Ag3InBr8 in C2/m was studied in r2SCAN+rVV10, where its band centre from the Fermi level (filled shells, Br 4p) equals -2.52 eV.
Within r2SCAN, LaMnNiP2 in #119 is found to have a band centre from the Fermi level (filled shells, Ni 3d) of -2.14 eV, an electrons per atom (filled shells, P 3p) of 3.9 and a band centre from the Fermi level (filled shells, P 3p) of -4.04 eV.
Within r2SCAN, Lu5Zr3Ni16As12 in #189 is found to have a band centre from the Fermi level (filled shells, Ni 3d) of -2.15 eV, an electrons per atom (filled shells, As 4s) of 1.5, a band centre from the Fermi level (filled shells, As 4s) of -12.55 eV, an electrons per atom (filled shells, As 4p) of 3.9 and a band centre from the Fermi level (filled shells, As 4p) of -4.83 eV.
Within r2SCAN, La2HfZrP4 in #10 is found to have a band centre from the Fermi level (filled shells, P 3p) of -3.19 eV.
La2Co3NiAs4 in #115 was studied in r2SCAN, where its band centre from the Fermi level (filled shells, Ni 3d) equals -1.84 eV, its electrons per atom (filled shells, As 4s) equals 1.5, its band centre from the Fermi level (filled shells, As 4s) equals -11.61 eV, its electrons per atom (filled shells, As 4p) equals 3.7 and its band centre from the Fermi level (filled shells, As 4p) equals -4.01 eV.
Within r2SCAN, HfTiCSe in #186 is found to have a band centre from the Fermi level (filled shells, Se 4p) of -4.81 eV.
Yb4Rh7Sb6 in Im-3m was studied in r2SCAN, where its band centre from the Fermi level (filled shells, Sb 5s) equals -10.32 eV, its electrons per atom (filled shells, Sb 5p) equals 3.3 and its band centre from the Fermi level (filled shells, Sb 5p) equals -3.91 eV.
Within r2SCAN+rVV10, Rb2SbBr6 in Fm-3m is found to have a band centre from the Fermi level (filled shells, Br 4p) of -2.54 eV.
Y6P2TeS3 in #12 was studied in r2SCAN, where its band centre from the Fermi level (filled shells, Te 5p) equals -4.42 eV, its electrons per atom (filled shells, S 3p) equals 4.7 and its band centre from the Fermi level (filled shells, S 3p) equals -5.30 eV.
Y6Sb2TeSe3 in #12 was studied in r2SCAN+rVV10, where its band centre from the Fermi level (filled shells, Te 5s) equals -12.73 eV, its electrons per atom (filled shells, Te 5p) equals 4.6, its band centre from the Fermi level (filled shells, Te 5p) equals -4.34 eV, its electrons per atom (filled shells, Se 4p) equals 4.6 and its band centre from the Fermi level (filled shells, Se 4p) equals -5.22 eV.
La4SnSe2S in #74 was studied in r2SCAN+rVV10, where its band centre from the Fermi level (filled shells, Sn 5p) equals -1.43 eV, its electrons per atom (filled shells, Se 4p) equals 4.5, its band centre from the Fermi level (filled shells, Se 4p) equals -4.18 eV, its electrons per atom (filled shells, S 3p) equals 4.6 and its band centre from the Fermi level (filled shells, S 3p) equals -4.37 eV.
Within r2SCAN, Cu2AlSe2S in #9 is found to have a band centre from the Fermi level (filled shells, S 3p) of -3.83 eV.